{"formula": "TS of H3O⁺-assisted aqueous acid hydrolysis of the Ge–Si bond in the GeH3–SiH3 cluster model of SiGe", "case": "3 further explicit waters, etchant at 1 mol/L, direct path with no adduct; at this point: Ge-O forms, Ge-Si breaks and 2 H transfers", "xc": "B3LYP-D4/C-PCM", "distance between the central Ge and the leaving Si [Å]": 2.780, "imaginary frequency magnitude [cm⁻¹]": 1424, "Ge···O distance for the bond being formed [Å]": 2.196, "entering group–reaction centre–leaving group angle [°]": 166}
{"formula": "the second intermediate in the aqueous cleavage of the Ge-Si bond of Ge(SiH3)(OH)F-SiH3 (a cluster model of SiGe) by water", "case": "3 further explicit waters, in pure water, associative path; at this point: with the bond broken and a new group on the center", "xc": "B3LYP-D4/C-PCM", "distance between the central Ge and the leaving Si [Å]": 4.153}